r2SCAN+SOC run on Ti2Ge [P4/nmm] finished: mean density of states in a window of roughly ±0.2 eV centred on E_F = 0.845 states/eV per atom